(101) face of low cristobalite (SiO2) bearing 4.9 Cl atoms per nm², etch step (*O)SiCl3 + HCl(g) → *OH + SiCl4(g) (HCl breaking the last Si-O back bond; once the site has reacted with 2 HCl), 1.63 nm² surface cell | r2SCAN+rVV10 | Si-Cl distance at the transition state (a bond that the reaction forms): 2.17 Å | O-H distance at the transition state (a bond that the reaction forms): 1.21 Å | Cl-H distance at the transition state (a bond that the reaction breaks): 2.57 Å | Si-O distance at the transition state (a bond that the reaction breaks): 1.79 Å | lower bound on the transition state's imaginary frequency: 466 cm-1
Cl-terminated Si(100)-(2×1) (one Cl per dimer atom), etch step (*Si)2(*SiCl)Si• + Cl2(g) → (*Si)2(*SiCl)SiCl + Cl(g) (the dangling bond taking Cl from Cl2), 1.18 nm² surface cell | r2SCAN+rVV10 | Si-Cl distance at the transition state (a bond that the reaction forms): 2.72 Å | Cl-Cl distance at the transition state (a bond that the reaction breaks): 2.13 Å | lower bound on the transition state's imaginary frequency: 449 cm-1